DFT results

We ran rev-vdW-DF2//r2SCAN+rVV10 on the reaction SiH3CH3(g) → SiH2CH3* + H* (dissociative adsorption) at two top atoms that surface each other across a trough (bare Si and bare Si) on H-terminated Si(110) except at the reaction site (1.25 nm² supercell) (remark: not checked against measurements) and found that its reactant adsorption energy (negative if bound) is -0.41 eV and its ΔE_rxn from the separated reactants to the product is -2.39 eV.

We ran HSE06-D3(BJ)//r2SCAN+rVV10 with a CCSD(T) cluster correction on the etch step (*O)3SiH + HCl(g) → (*O)2SiHCl + *OH (HCl breaking the Si-O back bond) on SiO2(101) surface in the α-cristobalite phase with a silanol number of 4.9 OH/nm² (single silanols) (cell area 1.63 nm²) (remark: not checked against measurements) and found that its E_ads of the reactant (negative if bound) is -0.48 eV and its reaction energy ΔEr (product relative to isolated reactants) is 0.72 eV.